Task: estimate the TASK result for rhombohedral Sr$_{2}$AsI (space group R-3m, No. 166).
Answer: hole mass (harmonic mean over directions) 0.955 m_e

Task: estimate the DFT-LDA result for MgZn4SeTe4 (space group R3m).
Answer: hole mass (harmonic mean over directions) 0.207 m_e

Task: estimate the r²SCAN result for rhombohedral C$_{4}$Si (space group R3m, No. 160).
Answer: hole mass (harmonic mean over directions) 0.516 m_e

Task: estimate the DFT-LDA result for Mg3Cd2Zn3O8 (space group Cm).
Answer: hole mass (harmonic mean over directions) 0.701 m_e

Task: estimate the GGA-PBEsol result for Pb3GeTeSSe2 (space group C2/m) (remark: doubtful: the gap is so narrow that the bands may be inverted).
Answer: hole mass (harmonic mean over directions) 0.105 m_e

Q: What does GGA-PBEsol give for monoclinic MgCd$_{2}$Hg$_{2}$Te$_{5}$ (space group Cm, No. 8)?
A: The hole mass (harmonic mean over directions) is 0.097 m_e.

Task: estimate the DFT-LDA result for a 2D form of AgSb$_{2}$BiSe$_{6}$.
Answer: hole mass (harmonic mean over directions) 0.160 m_e

Q: What does GGA-PBEsol give for zinc blende MgSe (space group F-43m, No. 216) (shear strain of +3.38% between the [001] and [110] directions)?
A: The hole mass (harmonic mean over directions) is 0.507 m_e, the energy relative to the unstrained cell is 2.099 meV/atom and the shear stress is 0.759 GPa.